Simulation summary

With r²SCAN, we obtain for Ge on Ga's site in Ga7AlAs8 in F-43m (an ordered alloy, on the 4a site with 4 As neighbours at a mean 2.46 Å) a net atomic charge of Ge from Bader analysis, defect charge state +1 of 0.54 e. Calculations on Ge on P's site in InAl3P4 in P-43m (an ordered alloy) with r²SCAN (remark: this charge state isn't settled) yield a net atomic charge of Ge from Bader analysis, defect charge state +1 of -1.48 e. With r²SCAN, we obtain for Ge on Ga's site in GaAl3P4 in P-43m (an ordered alloy) a net atomic charge of Ge from Bader analysis, defect charge state +1 of 0.79 e.